First-principles data

compound	space group	theory	remark	result
Al3 Cu4	C2/m	EAM (force field)	without LO-TO splitting	highest zone-center phonon 381 cm-1
B2 Fe5 Ga1	I4/mcm	SevenNet-l3i5 (machine-learned potential)	-	shear modulus (Hill average) 62.71 GPa; Young's modulus (Hill average) 164.4 GPa; elastic constant C11 217.1 GPa; elastic constant C12 111.5 GPa; elastic constant C13 111.1 GPa; elastic constant C33 199.9 GPa
Al4 Cu2 Ir1	Cmmm	HSE06	-	elastic Debye temperature 486.2 K
LaAlS3	Pm-3m	PBEsol	-	computed band gap 0.00 eV